First-principles data

Formula; Symmetry; System; Functional; Remark; log₁₀ of the manganese self-diffusion coefficient (or its upper limit) from molecular dynamics with a universal machine-learning potential at 1400 K with 2% of Mn sites vacant [cm²/s]
Nb2Mn2FeSi; Cmcm; element: Mn, temperature: 1400, vacancies: 2; PET-OMat, by classical dynamics; an upper limit; -8.20